Computed values

[PBEsol] PbMgS2 [P3m1]: hole mass (harmonic mean over directions) = 0.628 m_e
[PBEsol] BiSbSe4 [#65], on the lattice of BiVSe4: density of states within about 0.2 eV of the Fermi level = 0.525 states/eV per atom
[PBE] InGa3Al2N6 [#115], +3% biaxial strain in the (001) plane: lattice constant a = 3.334 Å, lattice constant c = 13.29 Å, density = 5.195 g/cm³, mean distance to the nearest neighbour = 1.979 Å, shortest distance from Ga to its first shell of neighbours = 1.989 Å, longest distance from Ga to its first shell of neighbours = 2.001 Å
[PBE] GeS, sheet, +1.5% biaxial strain in its plane: ionization energy = 5.14 eV